Calculated properties

With TASK on r2SCAN geometries, we obtain for GaSb (F-43m) with Si on 1.56% of the Sb sites (2.7×10²⁰ cm⁻³) (periodic array of neutral dopants, at the undoped r2SCAN+rVV10 lattice, no spin-orbit coupling) (remark: not checked against measurements) an Ω_cell × rms hole–dopant matrix element Mkk′ for k and k′ 0.45 Å⁻¹ apart at 0.22 eV from the band edge of 26 eV Å³.